DFT results

Formula; Space group; System; Functional; Remark; Result
SnGe; No. 186; -; vdW-DF3-opt1; -; DOS within ~0.2 eV of E_F 0.038 states/eV per atom
Sn₂Co; No. 140; -; r2SCAN+rVV10; -; DOS within ~0.2 eV of E_F 0.438 states/eV per atom
Ni₂RhIr; No. 119; (100) slab, d_slab = 7.2 Å; GGA-PBEsol; -; DOS within ~0.2 eV of E_F 1.641 states/eV per atom
Ir₆Sc₂B; No. 225; (111) slab, d_slab = 13.8 Å; r2SCAN+SOC; -; DOS within ~0.2 eV of E_F 0.700 states/eV per atom
TiHf₂Te₆; No. 148; isolated sheet, 2 layers thick; rVV10; doubtful: the k-mesh, or the interpolation on it, may be too coarse; DOS within ~0.2 eV of E_F 0.418 states/eV per atom
Zr4CrZn3; P4/mmm; (110) surface, 6.9 Å film; GGA-PBEsol; -; "DOS within ~0.2 eV of E_F 1.057 states/eV per atom; near-E_F spin polarization -6.94 %; maximum spin magnetic moment on a single atom 1.630 μB"
Mo₂WNb₃; -; (010) thin film, ~8 Å slab cut parallel to the {100} planes of the tetragonal parent structure; optB88-vdW; -; DOS within ~0.2 eV of E_F 1.008 states/eV per atom
TiMo3Ga2C2; P3m1; (11-20) surface, 6.1 Å film; LDA; -; DOS within ~0.2 eV of E_F 0.819 states/eV per atom
HfZrN2; P-6m2; -; optB88-vdW; -; DOS within ~0.2 eV of E_F 0.266 states/eV per atom
Al₂Ti₂Hf; -; (100) thin film, thickness t ≈ 7 Å (ordered-cell indices), Ga substitution at the outermost Al sites; GGA-PBEsol; -; DOS within ~0.2 eV of E_F 1.224 states/eV per atom
Al₂Ta₃; No. 127; (101) slab, d_slab = 10.8 Å; GGA-PBEsol; -; DOS within ~0.2 eV of E_F 0.539 states/eV per atom
SnAu₂In₂; No. 11; (010) slab, d_slab = 9.4 Å; LDA; doubtful; DOS within ~0.2 eV of E_F 0.470 states/eV per atom
SiTe; No. 166; isolated sheet, 3 layers thick; r2SCAN-L; -; DOS within ~0.2 eV of E_F 0.115 states/eV per atom
TiSi2-type TiGe₂; -; (010) slab, d_slab = 10.7 Å; LDA; -; DOS within ~0.2 eV of E_F 0.510 states/eV per atom
NiRuW₂; -; (100) thin film, ~8 Å thick ({110} of the parent tetragonal lattice), outermost Ni replaced by Ir; HSE; -; DOS within ~0.2 eV of E_F 0.710 states/eV per atom
AuRh₂Y₄; No. 166; -; BEEF-vdW; -; DOS within ~0.2 eV of E_F 0.714 states/eV per atom
In₂ZnZr₃; No. 123; (110) slab, d_slab = 8.7 Å; vdW-DF-cx; -; DOS within ~0.2 eV of E_F 1.026 states/eV per atom
Ir₃Hf₂Mg; No. 123; -; r2SCAN-L; -; DOS within ~0.2 eV of E_F 0.415 states/eV per atom
Ni₂Sc₂Si; No. 15; (010) slab, d_slab = 7.5 Å; HSE; -; DOS within ~0.2 eV of E_F 0.489 states/eV per atom
Y₃Te₂S₂; No. 12; (001) slab, d_slab = 21.5 Å; r2SCAN+rVV10; -; DOS within ~0.2 eV of E_F 0.266 states/eV per atom
Al₂CoRu₂; No. 139; -; HISS; -; "DOS within ~0.2 eV of E_F 0.260 states/eV per atom; near-E_F spin polarization 13.26 %; maximum spin magnetic moment on a single atom 2.448 μB"
Ba2Sr2Zn; I4/mmm; -; r2SCAN+SOC; -; DOS within ~0.2 eV of E_F 1.161 states/eV per atom
Nb₄O₅; No. 137; (001) slab, d_slab = 4.8 Å; r2SCAN+SOC; -; DOS within ~0.2 eV of E_F 0.518 states/eV per atom
RhMo₅Nb₆; No. 71; (001) slab, d_slab = 13.5 Å; HSE; -; DOS within ~0.2 eV of E_F 0.591 states/eV per atom